Crystal; Space group; System; Theory; Surface energy γ [J m-2]
D022 HfAl3; I4/mmm; (110) surface; GGA-PBE; 1.8
BaIn3Sn2Y4; P4/mmm, #123; (001) facet; GGA-PBE; 0.6
lithium metaborate; I-42d, #122; (110) facet; r2SCAN+rVV10; 1.1
Ca3Ge4Mg4; Immm, #71; (001) facet; r²SCAN; 0.8